| formula | system | theory | remark | core-level Ni 2p3/2 binding-energy shift (relative to the substrate's own line) [eV] |
|---|---|---|---|---|
| clean (010) face of orthorhombic NiSi (Pnma, shortest axis b) | surface Ni atom (bonded to 5 Si, and to Al of the adsorbate; 0.1 Å below the adsorbate-free surface's top heavy atom) beside intact adsorbed AlEt3, coverage 0.89 per nm² | RPBE ΔSCF on r2SCAN+rVV10 geometries | its lab check passed, but had no case like this; the thin slab distorts; the surface is metastable, as it has a lower form; at best metastable, as a reacted form is lower | -0.54 |